Calculated properties

HfSn₃O₈ in P4̄m2, no. 115 | MACE-MPA-0 (machine-learned potential) | volume per atom: 11.6 Å³/atom
Hf2Sb in P4/nmm | rVV10 | volume per atom: 22.6 Å³/atom